Calculated properties

We ran PBEsol on a (110)-oriented surface of ScHfCo2 (P4/mmm) (d_slab = 4.4 Å) and found that its surface energy is 1.79 J/m².